Simulation summary

## monoclinic HfO2 in P21/c, interstitial Ta, net spin 1 μB at charge -2 and 0 μB at charge -3
r2SCAN meta-GGA results
remark: one charge is never the lowest (negative U); one charge would lose its carrier to a band; from an extrapolated curve; such values missed their lab check
ΔE_rel at q = -3, initial geometry q = -2: 0.87 eV
Huang–Rhys factor on the q = -3 potential energy surface, starting from the q = -2 structure: 40